MgZnO2 [Cm], at 4 GPa; rigid-ion Morse (force field); cell volume per atom 11 Å3/atom
ZrS2 (zirconium disulphide), two-dimensional (2D) nanosheet, -1% biaxial strain in its plane; DFT (LDA); ionization potential 6.4 eV